Relaxed structures from a DFT study of these cases:
- a 2-atom Sb cluster on TiN(111), with a full layer of O in the places of the next N
- a single Sb adatom on TiN(111), with a full layer of O in the places of the next N
- a 3-atom Sb cluster on TiN(111), with a full layer of O in the places of the next N
- a 4-atom Sb cluster on TiN(111), with a full layer of O in the places of the next N
- a 5-atom Sb cluster on TiN(111), with a full layer of O in the places of the next N
- a 6-atom Sb cluster on TiN(111), with a full layer of O in the places of the next N

They can include metastable forms and reference structures, such as a clean host or a free molecule. Learned potentials proposed many of the starting structures, and made any amorphous part.

A slab (N36O24Sb4Ti48), relaxed in PBEsol with the first 48 atoms held:
112
Lattice="10.3475 0 0 -5.1737 8.9612 0 0 0 27.7" pbc="T T F"
O 1.725 0 2
O 6.898 0 2
O -0.862 1.494 2
O 4.311 1.494 2
O 1.725 2.987 2
O 6.898 2.987 2
O -0.862 4.481 2
O 4.311 4.481 2
O -3.449 5.974 2
O 1.725 5.974 2
O -0.862 7.468 2
O 4.311 7.468 2
Ti 3.449 0 2.95
Ti 8.623 0 2.95
Ti 0.862 1.494 2.95
Ti 6.036 1.494 2.95
Ti -1.725 2.987 2.95
Ti 3.449 2.987 2.95
Ti 0.862 4.481 2.95
Ti 6.036 4.481 2.95
Ti -1.725 5.974 2.95
Ti 3.449 5.974 2.95
Ti -4.312 7.468 2.95
Ti 0.862 7.468 2.95
N 0 0 4.17
N 5.174 0 4.17
N 2.587 1.494 4.17
N 7.761 1.494 4.17
N 0 2.987 4.17
N 5.174 2.987 4.17
N -2.587 4.481 4.17
N 2.587 4.481 4.17
N 0 5.974 4.17
N 5.174 5.974 4.17
N -2.587 7.468 4.17
N 2.587 7.468 4.17
Ti 1.725 0 5.389
Ti 6.898 0 5.389
Ti -0.862 1.494 5.389
Ti 4.311 1.494 5.389
Ti 1.725 2.987 5.389
Ti 6.898 2.987 5.389
Ti -0.862 4.481 5.389
Ti 4.311 4.481 5.389
Ti -3.449 5.974 5.389
Ti 1.725 5.974 5.389
Ti -0.862 7.468 5.389
Ti 4.311 7.468 5.389
N 3.447 0 6.597
N 8.62 0.001 6.597
N 0.861 1.491 6.596
N 6.031 1.497 6.599
N -1.724 2.989 6.594
N 3.453 2.988 6.599
N 0.87 4.481 6.593
N 6.039 4.481 6.598
N -1.724 5.973 6.594
N 3.453 5.973 6.599
N 0.86 7.471 6.596
N 6.031 7.465 6.599
Ti 5.169 0.002 7.805
Ti 2.586 1.499 7.8
Ti 7.757 1.501 7.799
Ti 0.004 2.99 7.797
Ti 5.175 2.998 7.822
Ti -2.583 4.48 7.807
Ti 2.592 4.48 7.808
Ti 0.003 5.971 7.796
Ti 5.175 5.964 7.821
Ti -2.591 7.46 7.798
Ti 2.585 7.462 7.798
Ti 5.169 8.959 7.805
N 6.903 0.004 9.032
N 4.314 1.491 9.032
N 9.489 1.481 9.019
N 1.726 2.979 9.024
N 6.894 2.986 9.034
N -0.872 4.481 9.004
N 4.307 4.481 9.036
N 1.726 5.983 9.023
N 6.894 5.976 9.034
N -0.858 7.481 9.019
N 4.314 7.47 9.032
N -3.445 8.958 9.032
Ti 8.644 2.948 10.184
Ti 3.47 2.958 10.214
Ti 0.815 4.481 10.171
Ti 5.998 4.481 10.222
Ti -1.703 6.015 10.184
Ti 3.471 6.005 10.214
Ti 3.442 0.008 10.271
Ti 0.865 1.501 10.254
Ti 6.038 1.502 10.271
Ti -4.308 7.463 10.272
Ti 0.867 7.464 10.256
Ti 3.442 8.958 10.271
O 0 0.003 11.199
O 2.579 1.494 11.209
O 7.764 1.497 11.204
O 0.002 2.987 11.195
O 5.176 2.989 11.221
O 0.002 5.976 11.195
O 5.176 5.973 11.221
O -2.584 7.464 11.204
O 2.579 7.468 11.208
O 0 8.957 11.198
O -2.491 4.481 11.344
O 2.509 4.481 11.344
Sb -2.259 4.483 13.428
Sb 2.315 4.482 13.437
Sb 0.03 3.047 14.387
Sb 0.031 5.92 14.386

A slab (N36O24Sb4Ti48), relaxed in RPBE with the first 48 atoms held:
112
Lattice="10.3475 0 0 -5.1737 8.9612 0 0 0 27.7" pbc="T T F"
O 1.725 0 2
O 6.898 0 2
O -0.862 1.494 2
O 4.311 1.494 2
O 1.725 2.987 2
O 6.898 2.987 2
O -0.862 4.481 2
O 4.311 4.481 2
O -3.449 5.974 2
O 1.725 5.974 2
O -0.862 7.468 2
O 4.311 7.468 2
Ti 3.449 0 2.95
Ti 8.623 0 2.95
Ti 0.862 1.494 2.95
Ti 6.036 1.494 2.95
Ti -1.725 2.987 2.95
Ti 3.449 2.987 2.95
Ti 0.862 4.481 2.95
Ti 6.036 4.481 2.95
Ti -1.725 5.974 2.95
Ti 3.449 5.974 2.95
Ti -4.312 7.468 2.95
Ti 0.862 7.468 2.95
N 0 0 4.17
N 5.174 0 4.17
N 2.587 1.494 4.17
N 7.761 1.494 4.17
N 0 2.987 4.17
N 5.174 2.987 4.17
N -2.587 4.481 4.17
N 2.587 4.481 4.17
N 0 5.974 4.17
N 5.174 5.974 4.17
N -2.587 7.468 4.17
N 2.587 7.468 4.17
Ti 1.725 0 5.389
Ti 6.898 0 5.389
Ti -0.862 1.494 5.389
Ti 4.311 1.494 5.389
Ti 1.725 2.987 5.389
Ti 6.898 2.987 5.389
Ti -0.862 4.481 5.389
Ti 4.311 4.481 5.389
Ti -3.449 5.974 5.389
Ti 1.725 5.974 5.389
Ti -0.862 7.468 5.389
Ti 4.311 7.468 5.389
N 3.449 0 6.638
N 8.623 0 6.638
N 0.862 1.494 6.64
N 6.036 1.494 6.639
N -1.725 2.987 6.639
N 3.449 2.987 6.639
N 0.862 4.481 6.638
N 6.036 4.481 6.638
N -1.725 5.974 6.639
N 3.449 5.974 6.64
N -4.311 7.468 6.639
N 0.862 7.468 6.639
Ti 5.172 0 7.87
Ti 10.346 0 7.869
Ti 2.588 1.492 7.868
Ti 7.762 1.492 7.868
Ti 0.001 2.989 7.87
Ti 5.174 2.989 7.868
Ti 2.585 4.481 7.868
Ti 7.759 4.48 7.868
Ti 0.001 5.973 7.868
Ti 5.175 5.973 7.87
Ti -2.586 7.469 7.868
Ti 2.587 7.47 7.868
N 1.725 0 9.132
N 6.899 0 9.13
N -0.862 1.494 9.131
N 4.311 1.493 9.13
N 1.724 2.988 9.131
N 6.898 2.988 9.131
N -0.861 4.48 9.131
N 4.312 4.481 9.131
N 1.724 5.973 9.131
N 6.897 5.973 9.131
N -0.862 7.469 9.131
N 4.311 7.468 9.131
Ti 3.449 0 10.396
Ti 8.623 0 10.393
Ti 0.864 1.493 10.387
Ti 6.036 1.494 10.384
Ti -1.724 2.987 10.388
Ti 3.45 2.987 10.382
Ti 0.864 4.482 10.401
Ti 6.037 4.481 10.402
Ti -1.724 5.976 10.379
Ti 3.449 5.976 10.385
Ti -4.31 7.469 10.387
Ti 0.862 7.468 10.385
O -0.001 0 11.354
O 5.173 0 11.352
O 2.587 1.494 11.353
O 7.761 1.493 11.353
O 0 2.989 11.353
O 5.174 2.989 11.353
O 2.586 4.481 11.353
O 7.759 4.48 11.353
O 0.001 5.973 11.353
O 5.174 5.973 11.354
O -2.586 7.468 11.354
O 2.587 7.469 11.353
Sb 4.426 1.479 15.7
Sb -0.932 7.579 15.701
Sb 1.638 8.851 15.701
Sb -0.014 8.957 18.044

A slab (N36O24Sb4Ti48), relaxed in PBEsol with the first 48 atoms held:
112
Lattice="10.3475 0 0 -5.1737 8.9612 0 0 0 27.7" pbc="T T F"
O 1.725 0 2
O 6.898 0 2
O -0.862 1.494 2
O 4.311 1.494 2
O 1.725 2.987 2
O 6.898 2.987 2
O -0.862 4.481 2
O 4.311 4.481 2
O -3.449 5.974 2
O 1.725 5.974 2
O -0.862 7.468 2
O 4.311 7.468 2
Ti 3.449 0 2.95
Ti 8.623 0 2.95
Ti 0.862 1.494 2.95
Ti 6.036 1.494 2.95
Ti -1.725 2.987 2.95
Ti 3.449 2.987 2.95
Ti 0.862 4.481 2.95
Ti 6.036 4.481 2.95
Ti -1.725 5.974 2.95
Ti 3.449 5.974 2.95
Ti -4.312 7.468 2.95
Ti 0.862 7.468 2.95
N 0 0 4.17
N 5.174 0 4.17
N 2.587 1.494 4.17
N 7.761 1.494 4.17
N 0 2.987 4.17
N 5.174 2.987 4.17
N -2.587 4.481 4.17
N 2.587 4.481 4.17
N 0 5.974 4.17
N 5.174 5.974 4.17
N -2.587 7.468 4.17
N 2.587 7.468 4.17
Ti 1.725 0 5.389
Ti 6.898 0 5.389
Ti -0.862 1.494 5.389
Ti 4.311 1.494 5.389
Ti 1.725 2.987 5.389
Ti 6.898 2.987 5.389
Ti -0.862 4.481 5.389
Ti 4.311 4.481 5.389
Ti -3.449 5.974 5.389
Ti 1.725 5.974 5.389
Ti -0.862 7.468 5.389
Ti 4.311 7.468 5.389
N 3.449 0 6.592
N 8.623 0 6.592
N 0.862 1.494 6.593
N 6.036 1.494 6.593
N -1.724 2.987 6.593
N 3.449 2.988 6.593
N 0.862 4.481 6.592
N 6.036 4.481 6.592
N -1.724 5.974 6.593
N 3.449 5.975 6.593
N -4.311 7.468 6.593
N 0.863 7.468 6.593
Ti 0 0.001 7.792
Ti 5.172 0 7.792
Ti 2.588 1.492 7.791
Ti 7.763 1.493 7.79
Ti 0.001 2.99 7.793
Ti 5.174 2.99 7.79
Ti 2.584 4.482 7.791
Ti 7.758 4.48 7.791
Ti 0.001 5.973 7.791
Ti 5.175 5.973 7.793
Ti -2.586 7.47 7.792
Ti 2.588 7.47 7.791
N 1.726 0 9.024
N 6.9 0 9.021
N -0.861 1.494 9.023
N 4.311 1.494 9.021
N 1.723 2.989 9.023
N 6.898 2.988 9.024
N -0.861 4.479 9.023
N 4.313 4.483 9.023
N 1.724 5.974 9.024
N 6.896 5.973 9.023
N -0.863 7.469 9.021
N 4.313 7.468 9.023
Ti 6.037 1.495 10.246
Ti 3.449 2.988 10.241
Ti -1.724 5.976 10.239
Ti 3.449 5.976 10.249
Ti 0.862 7.468 10.247
Ti 3.448 0.001 10.257
Ti 8.624 0 10.254
Ti 0.864 1.493 10.25
Ti -1.724 2.987 10.252
Ti 0.864 4.482 10.265
Ti 6.037 4.482 10.267
Ti -4.31 7.47 10.25
O 5.173 0.001 11.184
O 10.346 0 11.185
O 2.59 1.496 11.187
O 7.762 1.491 11.187
O 0.001 2.989 11.186
O 5.172 2.989 11.188
O 2.585 4.481 11.185
O 7.759 4.48 11.185
O -0.002 5.973 11.187
O 5.175 5.972 11.186
O -2.584 7.467 11.188
O 2.588 7.472 11.188
Sb 4.441 1.455 14.467
Sb -0.907 7.601 14.467
Sb 1.618 8.858 14.467
Sb -0.007 8.959 16.779

A slab (N36O24Sb5Ti48, net moment 0.3 μB), relaxed in r2SCAN+rVV10 with the first 48 atoms held:
113
Lattice="10.3475 0 0 -5.1737 8.9612 0 0 0 27.7" pbc="T T F"
O 1.725 0 2
O 6.898 0 2
O -0.862 1.494 2
O 4.311 1.494 2
O 1.725 2.987 2
O 6.898 2.987 2
O -0.862 4.481 2
O 4.311 4.481 2
O -3.449 5.974 2
O 1.725 5.974 2
O -0.862 7.468 2
O 4.311 7.468 2
Ti 3.449 0 2.95
Ti 8.623 0 2.95
Ti 0.862 1.494 2.95
Ti 6.036 1.494 2.95
Ti -1.725 2.987 2.95
Ti 3.449 2.987 2.95
Ti 0.862 4.481 2.95
Ti 6.036 4.481 2.95
Ti -1.725 5.974 2.95
Ti 3.449 5.974 2.95
Ti -4.312 7.468 2.95
Ti 0.862 7.468 2.95
N 0 0 4.17
N 5.174 0 4.17
N 2.587 1.494 4.17
N 7.761 1.494 4.17
N 0 2.987 4.17
N 5.174 2.987 4.17
N -2.587 4.481 4.17
N 2.587 4.481 4.17
N 0 5.974 4.17
N 5.174 5.974 4.17
N -2.587 7.468 4.17
N 2.587 7.468 4.17
Ti 1.725 0 5.389
Ti 6.898 0 5.389
Ti -0.862 1.494 5.389
Ti 4.311 1.494 5.389
Ti 1.725 2.987 5.389
Ti 6.898 2.987 5.389
Ti -0.862 4.481 5.389
Ti 4.311 4.481 5.389
Ti -3.449 5.974 5.389
Ti 1.725 5.974 5.389
Ti -0.862 7.468 5.389
Ti 4.311 7.468 5.389
N 3.455 0.001 6.612
N 8.624 -0.001 6.61
N 0.868 1.494 6.609
N 6.039 1.494 6.611
N -1.726 2.991 6.61
N 3.451 2.984 6.613
N 0.859 4.481 6.611
N 6.033 4.479 6.611
N -1.727 5.975 6.61
N 3.445 5.971 6.611
N 0.86 7.468 6.612
N 6.034 7.467 6.609
Ti 0.003 0.006 7.821
Ti 5.182 0.009 7.844
Ti 2.586 1.488 7.83
Ti 7.767 1.49 7.819
Ti 0 2.974 7.832
Ti 5.178 2.977 7.84
Ti 2.584 4.472 7.825
Ti 7.755 4.482 7.838
Ti -0.003 5.976 7.83
Ti 5.169 5.975 7.824
Ti -2.593 7.479 7.829
Ti 2.589 7.471 7.827
N 9.478 1.492 9.045
N 1.725 0.001 9.06
N 4.305 1.494 9.067
N 1.73 2.996 9.052
N 6.894 2.986 9.068
N -0.858 4.493 9.057
N 4.316 4.486 9.066
N -3.442 5.961 9.06
N 1.729 5.981 9.071
N -0.859 7.464 9.07
N 4.308 7.457 9.052
N 1.713 8.956 9.061
Ti 0.854 1.526 10.204
Ti -1.709 3.016 10.238
Ti -4.281 7.425 10.222
Ti 3.424 8.945 10.198
Ti 6.008 1.501 10.272
Ti 3.463 3.008 10.267
Ti 0.85 4.474 10.285
Ti 6.027 4.482 10.326
Ti -1.732 5.979 10.32
Ti 3.436 5.968 10.325
Ti 0.859 7.469 10.334
Ti -1.703 8.935 10.264
O 0.001 2.971 11.225
O 5.166 5.981 11.246
O 5.183 0.004 11.259
O 5.176 2.987 11.263
O 2.582 4.476 11.256
O 7.761 4.478 11.253
O 0 5.974 11.251
O -2.599 7.48 11.256
O 2.599 7.479 11.257
O 5.166 8.94 11.343
O 2.55 1.506 11.381
O 7.807 1.498 11.377
Sb 5.166 8.784 13.409
Sb 2.347 1.471 13.542
Sb 7.977 1.467 13.537
Sb 1.339 3.989 14.205
Sb -1.348 3.951 14.298

A slab (N36O24Sb5Ti48, net moment 0.6 μB), relaxed in r2SCAN+rVV10 with the first 48 atoms held:
113
Lattice="10.3475 0 0 -5.1737 8.9612 0 0 0 27.7" pbc="T T F"
O 1.725 0 2
O 6.898 0 2
O -0.862 1.494 2
O 4.311 1.494 2
O 1.725 2.987 2
O 6.898 2.987 2
O -0.862 4.481 2
O 4.311 4.481 2
O -3.449 5.974 2
O 1.725 5.974 2
O -0.862 7.468 2
O 4.311 7.468 2
Ti 3.449 0 2.95
Ti 8.623 0 2.95
Ti 0.862 1.494 2.95
Ti 6.036 1.494 2.95
Ti -1.725 2.987 2.95
Ti 3.449 2.987 2.95
Ti 0.862 4.481 2.95
Ti 6.036 4.481 2.95
Ti -1.725 5.974 2.95
Ti 3.449 5.974 2.95
Ti -4.312 7.468 2.95
Ti 0.862 7.468 2.95
N 0 0 4.17
N 5.174 0 4.17
N 2.587 1.494 4.17
N 7.761 1.494 4.17
N 0 2.987 4.17
N 5.174 2.987 4.17
N -2.587 4.481 4.17
N 2.587 4.481 4.17
N 0 5.974 4.17
N 5.174 5.974 4.17
N -2.587 7.468 4.17
N 2.587 7.468 4.17
Ti 1.725 0 5.389
Ti 6.898 0 5.389
Ti -0.862 1.494 5.389
Ti 4.311 1.494 5.389
Ti 1.725 2.987 5.389
Ti 6.898 2.987 5.389
Ti -0.862 4.481 5.389
Ti 4.311 4.481 5.389
Ti -3.449 5.974 5.389
Ti 1.725 5.974 5.389
Ti -0.862 7.468 5.389
Ti 4.311 7.468 5.389
N 3.449 0 6.608
N 0.863 1.493 6.607
N 6.036 1.492 6.608
N -1.725 2.986 6.607
N 3.449 2.987 6.608
N 0.862 4.481 6.605
N 6.037 4.48 6.608
N -1.725 5.975 6.607
N 3.449 5.973 6.609
N -4.311 7.468 6.608
N 0.861 7.467 6.608
N 3.449 8.96 6.608
Ti 0.001 0 7.816
Ti 5.172 0 7.819
Ti 2.585 1.493 7.816
Ti 7.761 1.49 7.815
Ti 0.001 2.987 7.811
Ti 5.174 2.986 7.816
Ti -2.587 4.479 7.81
Ti 2.584 4.479 7.815
Ti 0 5.97 7.821
Ti 5.176 5.972 7.814
Ti -2.586 7.468 7.82
Ti 2.587 7.467 7.814
N 6.9 0.002 9.061
N 4.312 1.494 9.061
N 9.484 1.488 9.053
N 1.726 2.986 9.055
N 6.893 2.984 9.054
N -0.864 4.479 9.051
N 4.313 4.48 9.056
N 1.728 5.976 9.055
N 6.895 5.974 9.058
N -0.863 7.471 9.057
N 4.315 7.469 9.058
N -3.449 8.959 9.06
Ti 3.449 0.001 10.3
Ti 8.618 0.001 10.312
Ti 0.867 1.492 10.282
Ti 6.038 1.493 10.312
Ti -1.722 2.994 10.264
Ti 3.453 2.983 10.294
Ti 0.86 4.487 10.28
Ti 6.038 4.484 10.3
Ti -1.721 5.979 10.28
Ti 3.444 5.975 10.287
Ti 0.856 7.464 10.282
Ti 6.032 7.471 10.308
O 5.174 0.002 11.236
O 10.344 0.001 11.232
O 2.584 1.498 11.234
O 7.765 1.496 11.232
O 5.176 2.989 11.232
O 2.587 4.48 11.245
O 7.761 4.476 11.232
O -0.002 5.967 11.225
O 5.173 5.972 11.231
O -2.588 7.467 11.237
O 2.591 7.465 11.232
O -0.003 2.984 11.259
Sb -0.014 2.998 14.054
Sb 2.259 4.6 14.223
Sb -2.184 4.602 14.277
Sb 1.462 7.18 14.375
Sb -1.271 7.177 14.498

A slab (N36O24Sb5Ti48), relaxed in r2SCAN+rVV10 with the first 48 atoms held:
113
Lattice="10.3475 0 0 -5.1737 8.9612 0 0 0 27.7" pbc="T T F"
O 1.725 0 2
O 6.898 0 2
O -0.862 1.494 2
O 4.311 1.494 2
O 1.725 2.987 2
O 6.898 2.987 2
O -0.862 4.481 2
O 4.311 4.481 2
O -3.449 5.974 2
O 1.725 5.974 2
O -0.862 7.468 2
O 4.311 7.468 2
Ti 3.449 0 2.95
Ti 8.623 0 2.95
Ti 0.862 1.494 2.95
Ti 6.036 1.494 2.95
Ti -1.725 2.987 2.95
Ti 3.449 2.987 2.95
Ti 0.862 4.481 2.95
Ti 6.036 4.481 2.95
Ti -1.725 5.974 2.95
Ti 3.449 5.974 2.95
Ti -4.312 7.468 2.95
Ti 0.862 7.468 2.95
N 0 0 4.17
N 5.174 0 4.17
N 2.587 1.494 4.17
N 7.761 1.494 4.17
N 0 2.987 4.17
N 5.174 2.987 4.17
N -2.587 4.481 4.17
N 2.587 4.481 4.17
N 0 5.974 4.17
N 5.174 5.974 4.17
N -2.587 7.468 4.17
N 2.587 7.468 4.17
Ti 1.725 0 5.389
Ti 6.898 0 5.389
Ti -0.862 1.494 5.389
Ti 4.311 1.494 5.389
Ti 1.725 2.987 5.389
Ti 6.898 2.987 5.389
Ti -0.862 4.481 5.389
Ti 4.311 4.481 5.389
Ti -3.449 5.974 5.389
Ti 1.725 5.974 5.389
Ti -0.862 7.468 5.389
Ti 4.311 7.468 5.389
N 3.451 -0.001 6.609
N 8.623 0.001 6.606
N 0.865 1.493 6.609
N 6.036 1.494 6.606
N -1.725 2.986 6.607
N 3.451 2.987 6.61
N 0.861 4.478 6.609
N 6.034 4.483 6.608
N -1.726 5.972 6.609
N 3.448 5.976 6.609
N -4.312 7.469 6.61
N 0.861 7.465 6.608
Ti 5.181 0.003 7.822
Ti 10.343 0.004 7.824
Ti 2.59 1.492 7.82
Ti 7.76 1.491 7.818
Ti -0.003 2.983 7.823
Ti 5.18 2.986 7.824
Ti 2.586 4.482 7.814
Ti 7.758 4.474 7.823
Ti -0.003 5.968 7.821
Ti 5.171 5.976 7.823
Ti -2.587 7.466 7.815
Ti 2.586 7.475 7.822
N -0.856 1.493 9.056
N 4.302 1.494 9.053
N 1.722 2.988 9.063
N 6.896 2.991 9.056
N -0.856 4.491 9.057
N 4.311 4.479 9.061
N -3.448 5.975 9.065
N 1.726 5.97 9.059
N -0.867 7.466 9.057
N 4.318 7.46 9.056
N -3.453 8.96 9.064
N 1.724 8.959 9.052
Ti 6.016 1.49 10.237
Ti -1.714 3.008 10.232
Ti 3.458 8.944 10.237
Ti 3.452 0.001 10.292
Ti 0.86 1.493 10.313
Ti 3.452 2.989 10.295
Ti 0.859 4.477 10.314
Ti 6.038 4.479 10.305
Ti -1.729 5.969 10.308
Ti 3.449 5.973 10.293
Ti -4.315 7.473 10.308
Ti 0.862 7.471 10.277
O 10.342 0.006 11.249
O 2.591 1.492 11.24
O 0 2.983 11.24
O 5.176 2.986 11.248
O 2.585 4.482 11.238
O 7.756 4.475 11.244
O 0 5.976 11.241
O 5.171 5.974 11.24
O -2.583 7.47 11.241
O 2.583 7.468 11.244
O 0 8.956 11.23
O 7.764 1.497 11.335
Sb 7.902 1.603 13.544
Sb 2.436 7.843 14.187
Sb 5.196 1.927 14.254
Sb -0.379 8.085 14.404
Sb 6.411 0.372 16.387

A slab (N36O24Sb5Ti48), relaxed in r2SCAN+rVV10 with the first 48 atoms held:
113
Lattice="10.3475 0 0 -5.1737 8.9612 0 0 0 27.7" pbc="T T F"
O 1.725 0 2
O 6.898 0 2
O -0.862 1.494 2
O 4.311 1.494 2
O 1.725 2.987 2
O 6.898 2.987 2
O -0.862 4.481 2
O 4.311 4.481 2
O -3.449 5.974 2
O 1.725 5.974 2
O -0.862 7.468 2
O 4.311 7.468 2
Ti 3.449 0 2.95
Ti 8.623 0 2.95
Ti 0.862 1.494 2.95
Ti 6.036 1.494 2.95
Ti -1.725 2.987 2.95
Ti 3.449 2.987 2.95
Ti 0.862 4.481 2.95
Ti 6.036 4.481 2.95
Ti -1.725 5.974 2.95
Ti 3.449 5.974 2.95
Ti -4.312 7.468 2.95
Ti 0.862 7.468 2.95
N 0 0 4.17
N 5.174 0 4.17
N 2.587 1.494 4.17
N 7.761 1.494 4.17
N 0 2.987 4.17
N 5.174 2.987 4.17
N -2.587 4.481 4.17
N 2.587 4.481 4.17
N 0 5.974 4.17
N 5.174 5.974 4.17
N -2.587 7.468 4.17
N 2.587 7.468 4.17
Ti 1.725 0 5.389
Ti 6.898 0 5.389
Ti -0.862 1.494 5.389
Ti 4.311 1.494 5.389
Ti 1.725 2.987 5.389
Ti 6.898 2.987 5.389
Ti -0.862 4.481 5.389
Ti 4.311 4.481 5.389
Ti -3.449 5.974 5.389
Ti 1.725 5.974 5.389
Ti -0.862 7.468 5.389
Ti 4.311 7.468 5.389
N 3.452 0 6.609
N 0.863 1.492 6.606
N 6.038 1.494 6.609
N -1.726 2.99 6.608
N 3.449 2.985 6.61
N 0.861 4.479 6.609
N 6.034 4.482 6.61
N -1.725 5.976 6.609
N 3.447 5.971 6.609
N -4.312 7.468 6.608
N 0.864 7.467 6.61
N 3.449 8.96 6.606
Ti -0.001 0.002 7.818
Ti 5.177 0 7.82
Ti 2.582 1.489 7.823
Ti 7.768 1.49 7.821
Ti -0.001 2.979 7.82
Ti 5.174 2.987 7.814
Ti -2.589 4.485 7.822
Ti 2.585 4.478 7.822
Ti -0.001 5.972 7.814
Ti 5.171 5.98 7.823
Ti -2.59 7.471 7.823
Ti 2.593 7.468 7.824
N 1.731 0 9.056
N 6.889 -0.001 9.054
N -0.863 1.495 9.052
N 4.308 1.495 9.064
N 1.731 2.994 9.056
N 6.894 2.988 9.058
N -0.861 4.484 9.059
N 4.312 4.48 9.065
N -3.443 5.964 9.058
N 1.725 5.976 9.062
N -0.864 7.466 9.064
N 4.309 7.464 9.056
Ti 8.604 0.004 10.238
Ti 0.871 1.511 10.238
Ti -4.301 7.447 10.235
Ti 3.447 0.003 10.312
Ti 6.041 1.494 10.295
Ti -1.724 2.984 10.277
Ti 3.447 2.984 10.31
Ti 0.861 4.483 10.292
Ti 6.034 4.487 10.308
Ti -1.727 5.979 10.315
Ti 3.451 5.976 10.307
Ti 0.866 7.467 10.297
O 5.178 0.002 11.24
O 2.581 1.489 11.249
O 7.761 1.498 11.231
O -0.002 2.987 11.244
O 5.177 2.985 11.241
O -2.586 4.478 11.241
O 2.584 4.479 11.239
O -0.001 5.973 11.238
O 5.169 5.979 11.244
O -2.587 7.473 11.24
O 2.589 7.468 11.248
O -5.17 8.958 11.333
Sb -5.03 8.855 13.55
Sb -0.048 2.626 14.17
Sb 2.605 8.625 14.268
Sb 7.483 2.479 14.421
Sb 9.079 1.169 16.385

A slab (N36O24Sb5Ti48), relaxed in RPBE with the first 48 atoms held:
113
Lattice="10.3475 0 0 -5.1737 8.9612 0 0 0 27.7" pbc="T T F"
O 1.725 0 2
O 6.898 0 2
O -0.862 1.494 2
O 4.311 1.494 2
O 1.725 2.987 2
O 6.898 2.987 2
O -0.862 4.481 2
O 4.311 4.481 2
O -3.449 5.974 2
O 1.725 5.974 2
O -0.862 7.468 2
O 4.311 7.468 2
Ti 3.449 0 2.95
Ti 8.623 0 2.95
Ti 0.862 1.494 2.95
Ti 6.036 1.494 2.95
Ti -1.725 2.987 2.95
Ti 3.449 2.987 2.95
Ti 0.862 4.481 2.95
Ti 6.036 4.481 2.95
Ti -1.725 5.974 2.95
Ti 3.449 5.974 2.95
Ti -4.312 7.468 2.95
Ti 0.862 7.468 2.95
N 0 0 4.17
N 5.174 0 4.17
N 2.587 1.494 4.17
N 7.761 1.494 4.17
N 0 2.987 4.17
N 5.174 2.987 4.17
N -2.587 4.481 4.17
N 2.587 4.481 4.17
N 0 5.974 4.17
N 5.174 5.974 4.17
N -2.587 7.468 4.17
N 2.587 7.468 4.17
Ti 1.725 0 5.389
Ti 6.898 0 5.389
Ti -0.862 1.494 5.389
Ti 4.311 1.494 5.389
Ti 1.725 2.987 5.389
Ti 6.898 2.987 5.389
Ti -0.862 4.481 5.389
Ti 4.311 4.481 5.389
Ti -3.449 5.974 5.389
Ti 1.725 5.974 5.389
Ti -0.862 7.468 5.389
Ti 4.311 7.468 5.389
N 3.451 0 6.639
N 8.626 0 6.639
N 0.861 1.492 6.638
N 6.04 1.494 6.639
N -1.726 2.991 6.64
N 3.447 2.985 6.641
N 0.86 4.479 6.642
N 6.034 4.484 6.641
N -1.726 5.978 6.641
N 3.448 5.972 6.64
N -4.313 7.47 6.639
N 0.865 7.468 6.641
Ti 0.001 0.002 7.873
Ti 5.175 0.002 7.869
Ti 2.579 1.488 7.878
Ti 7.77 1.491 7.872
Ti -0.001 2.978 7.879
Ti 5.175 2.987 7.864
Ti -2.588 4.484 7.872
Ti 2.586 4.481 7.868
Ti -0.002 5.976 7.868
Ti 5.171 5.984 7.878
Ti -2.594 7.475 7.878
Ti 2.596 7.471 7.877
N 1.724 0.002 9.131
N 6.892 -0.001 9.126
N -0.863 1.497 9.13
N 4.312 1.496 9.128
N 1.725 2.995 9.128
N 6.897 2.989 9.13
N -0.861 4.485 9.134
N 4.312 4.483 9.133
N -3.445 5.968 9.131
N 1.724 5.976 9.135
N -0.861 7.466 9.134
N 4.309 7.464 9.133
Ti 8.607 0.004 10.334
Ti 0.871 1.51 10.345
Ti -4.301 7.453 10.335
Ti 6.04 1.497 10.385
Ti -1.721 2.987 10.379
Ti 3.445 2.981 10.382
Ti 0.857 4.471 10.398
Ti 6.03 4.488 10.404
Ti -1.73 5.983 10.407
Ti 3.447 5.976 10.401
Ti 0.867 7.47 10.402
Ti -1.724 8.96 10.372
O 5.177 0.003 11.354
O 2.59 1.495 11.359
O 7.758 1.498 11.357
O -0.004 2.99 11.363
O 5.175 2.988 11.354
O 2.587 4.481 11.358
O 7.758 4.482 11.358
O 0 5.978 11.358
O 5.17 5.973 11.363
O -2.586 7.473 11.365
O 2.588 7.469 11.364
O 5.167 8.96 11.537
Sb 5.156 8.818 13.757
Sb 2.381 1.082 14.597
Sb 7.987 1.161 14.613
Sb 1.466 2.249 16.837
Sb 8.982 2.249 16.86
